DFT results

Crystal, Symmetry, System, Functional, Energy of substitution [eV]
ZrInSb2, Amm2, "Y substituting for Zr, 1 in 6", DFT-r2SCAN, -0.84
wurtz-stannite Cu₂HgSiS₄, -, "Fe incorporated on the Hg sublattice (Fe_Hg), 1 out of 4", SevenNet-0 (machine-learned potential), -0.24